Calculated properties

BaP2N4 (space group No. 216) by r²SCAN => D_calc 4.21 g/cc, E_coh 4.87 eV atom⁻¹
PbBiAs2 (space group No. 160) by r²SCAN => D_calc 8.56 g/cc, energy relative to competing phases 75 meV/atom, E_coh 2.69 eV atom⁻¹, electronic DOS g(EF) 0.57 per eV per atom